Simulation summary

Compound	System	Theory	Remark	Result
Ru (0001), bare	MoO2Cl2 adsorbed on a full inhibitor layer of ethanol (bound by EtOH → C2H5O* + ½ H2; 5.7 per nm²), cell footprint 1.57 nm²	transition-state theory on optB88-vdW//r²SCAN+rVV10	not checked against measurements; the adsorbed precursor is ionized, so this holds only at about one per cell; with estimated vibrations	Arrhenius desorption activation energy of the intact molecule at 400 °C 0.66 eV; decadic logarithm of the molecular desorption rate constant in s⁻¹ at 250 °C 10.0; decadic logarithm of the molecular desorption rate constant in s⁻¹ at 400 °C 11.5; decadic logarithm of the molecular desorption rate constant in s⁻¹ at 550 °C 12.3
methyl-terminated amorphous SiO2 with residual OH (2.8 Si-CH3 and 1.4 OH per nm²), a model of SiOCH	SiH2I2 adsorbed, cell footprint 1.45 nm²	transition-state theory on HSE06-D3(BJ)//r²SCAN+rVV10	not checked against measurements; one patch of a glass that a learned potential made; the slab may have a lower form	Arrhenius desorption activation energy of the intact molecule at 250 °C 0.73 eV; decadic logarithm of the molecular desorption rate constant in s⁻¹ at 150 °C 8.2; decadic logarithm of the molecular desorption rate constant in s⁻¹ at 250 °C 9.9; decadic logarithm of the molecular desorption rate constant in s⁻¹ at 350 °C 11.0; decadic logarithm of the molecular desorption rate constant in s⁻¹ at 450 °C 11.8
a-HfO2 with a surface OH coverage of 6.7 per nm²	H2O adsorbed on a full inhibitor layer of pyrrole (bound by pyrrole + OH* → C4H4N* + H2O; 3.3 per nm²), cell footprint 1.19 nm²	transition-state theory on rev-vdW-DF2//r²SCAN+rVV10	r2SCAN+rVV10 missed its lab check on layers' densities and losses; one patch of a glass that a learned potential made	Arrhenius desorption activation energy of the intact molecule at 250 °C 0.82 eV; decadic logarithm of the molecular desorption rate constant in s⁻¹ at 150 °C 6.6; decadic logarithm of the molecular desorption rate constant in s⁻¹ at 250 °C 8.5; decadic logarithm of the molecular desorption rate constant in s⁻¹ at 350 °C 9.8; decadic logarithm of the molecular desorption rate constant in s⁻¹ at 450 °C 10.6
amorphous Si3N4 with 4.3 NH2 and 4.3 NH per nm²	bis(ethylcyclopentadienyl)ruthenium adsorbed on a full inhibitor layer of benzotriazole (bound by benzotriazole + NH2* → C6H4N3* + NH3; 3.4 per nm²), 1.16 nm² cell	transition-state theory on r²SCAN+rVV10	not checked against measurements; one patch of a glass that a learned potential made; the slab has a lower form; with estimated vibrations	Arrhenius desorption activation energy of the intact molecule at 250 °C 0.59 eV; log10 of the desorption prefactor of the molecularly adsorbed species in s⁻¹ at 250 °C 18.2; decadic logarithm of the molecular desorption rate constant in s⁻¹ at 150 °C 11.2; decadic logarithm of the molecular desorption rate constant in s⁻¹ at 250 °C 12.5
a-Al2O3 with a surface OH coverage of 7.2 per nm²	3-hexyne adsorbed, cell footprint 1.11 nm²	transition-state theory on rev-vdW-DF2//r²SCAN+rVV10	not checked against measurements; includes a surface proton's move; one patch of a glass that a learned potential made; the slab has a lower form	Arrhenius desorption activation energy of the intact molecule at 250 °C 0.58 eV; decadic logarithm of the molecular desorption rate constant in s⁻¹ at 150 °C 10.0; decadic logarithm of the molecular desorption rate constant in s⁻¹ at 250 °C 11.3; decadic logarithm of the molecular desorption rate constant in s⁻¹ at 350 °C 12.2; decadic logarithm of the molecular desorption rate constant in s⁻¹ at 450 °C 12.8
W (110), bare	tris(dimethylamino)silane adsorbed on a full inhibitor layer of aniline (bound by aniline → C6H6N* + ½ H2; 2.0 per nm²), cell footprint 1.48 nm²	transition-state theory on rev-vdW-DF2//r²SCAN+rVV10	not checked against measurements; its electronic state is in doubt; with estimated vibrations	Arrhenius desorption activation energy of the intact molecule at 250 °C 0.73 eV; decadic logarithm of the molecular desorption rate constant in s⁻¹ at 150 °C 9.6; decadic logarithm of the molecular desorption rate constant in s⁻¹ at 250 °C 11.3; decadic logarithm of the molecular desorption rate constant in s⁻¹ at 350 °C 12.4
Mo (110), bare	MoO2Cl2 adsorbed on a full inhibitor layer of aniline (bound by aniline → C6H6N* + ½ H2; 2.6 per nm²), less one molecule per cell,, cell footprint 1.54 nm²	transition-state theory on r²SCAN+rVV10	not checked against measurements; with estimated vibrations	Arrhenius desorption activation energy of the intact molecule at 400 °C 5.55 eV; log10 of the desorption prefactor of the molecularly adsorbed species in s⁻¹ at 400 °C 18.2; decadic logarithm of the molecular desorption rate constant in s⁻¹ at 250 °C -35.3; decadic logarithm of the molecular desorption rate constant in s⁻¹ at 400 °C -23.4; decadic logarithm of the molecular desorption rate constant in s⁻¹ at 550 °C -15.8